DFT results

According to r2SCAN with semicore states, a Ga atom (bonded to 4 O at 1.82 to 1.87 Å) (the higher in coupling of 2 such) in amorphous In-Ga mixed oxide with a molar In-to-Ga ratio of 1:2 (non-defective cell, melt-quench realization 2) (remark: such values missed their lab check; a learned potential made the glass) has a ⁷¹Ga QCC (C_Q) of 14.1 MHz.
At the ωB97M-V/C-PCM//B3LYP-D4 level, the aqueous cleavage of the Si-O bond of SiH2(OSiH3)-OSiH3 (a cluster model of hydrogen silsesquioxane) by F⁻ (3 further explicit waters, etchant at 1 mol/L, associative path) (remark: this method missed its lab check; the change with temperature is unreliable; rough, as its top isn't a saddle) shows a log₁₀(k_TST/s⁻¹) per bond (80 °C, [etchant] = 1 M) of -6.1.
According to r2SCAN+rVV10, one In atom on free-standing monolayer 1T-PtSe2 with one Pt vacancy (remark: this method missed its lab check; a much deeper state that heals the lattice may be missing; a lower state that displaces an atom of the sheet isn't counted) has an E_ads at the most favorable site, referenced to the isolated atom, positive for binding of 2.87 eV, an energy at the most stable site relative to bulk In of -0.22 eV and a most favourable site energy, adatom on the perfect sheet taken as zero of -1.14 eV.
According to transition-state theory on optB88-vdW//r2SCAN+rVV10 (no better than guessing on published processes), the initial uptake of bis(ethylbenzene)molybdenum after the inhibitor 3-hexyne (100 Pa; a layer with a one-molecule gap in each cell wherever it stays) on uncovered Mo(110) vs. NH2/NH-terminated amorphous Si3N4 (4.3 and 4.3 per nm² respectively) (at 10 Pa precursor) (remark: r2SCAN+rVV10 missed its lab check on sticking probabilities; first steps on ideal surfaces, not a film's selectivity; one patch of a glass that a learned potential made; the slab has a lower form; this approach missed its lab check on selectivity; uptake on Mo(110) is rough; uptake on Si3N4 is rough) has an orders of magnitude by which uptake on Mo(110) is faster than on Si3N4 at 150 °C of 12.7, an orders of magnitude by which uptake on Mo(110) is faster than on Si3N4 at 250 °C of 10.4 and an orders of magnitude by which uptake on Mo(110) is faster than on Si3N4 at 350 °C of 8.9.
At the rev-vdW-DF2 level, chlorine at the coincidence interface joining Ir(111) to a graphene bilayer (a single solute atom per 0.83 nm², 13:16 in-plane cell ratio, misoriented by 13.9°, graphene strained -0.5%/-0.5%) (remark: the same calculation in r2SCAN missed its lab check; an idealized interface, with no sites tried inside the graphene) shows a change in work of separation per solute atom (Rice-Wang model, solute left on the graphene surface, negative for embrittlement) of 0.65 eV.
According to r2SCAN-D4/SMD//B3LYP-D4 with 12 explicit outer waters, the aqueous equilibrium [Ce(H2O)8]³⁺ + HPO4²⁻ ⇌ [Ce(HPO4)(H2O)8]⁺ (ligand, in any protonation state: phosphate) (remark: the same calculation in ωB97M-V/SMD missed its lab check; the method's mean absolute error on like measurements is 1.9 log units; Ce's f orbital was held fixed, which can move it by several kJ/mol) has a lg K for complex formation at 25 °C of 5.9.
At the r2SCAN+rVV10//rev-vdW-DF2 level, solid Ti(C5Me5)(C3H3N2)Cl2 (C3H3N2 has SMILES c1cn[n-]c1) (crystalline molecular solid, P21/c symmetry, primitive-cell Z = 4) (remark: the same calculation in rev-vdW-DF2 missed its lab check on differences between like compounds) shows an energy of sublimation in the static-lattice approximation of 131.9 kJ/mol and an estimated sublimation enthalpy ΔH_sub at 298 K (static ΔE_sub − 2RT) of 126.9 kJ/mol.
According to r²SCAN, C at the asymmetric 35.4° grain boundary (1 -4 1)/(-11 -4 5) (Σ27) in bcc Mo (lowest-energy decoration found, 6.33 solute atoms per nm²) (remark: not checked against measurements; the solute changed the boundary's structure) has a Ē_seg per solute atom from the most stable bulk Mo site, negative if bound of -2.18 eV.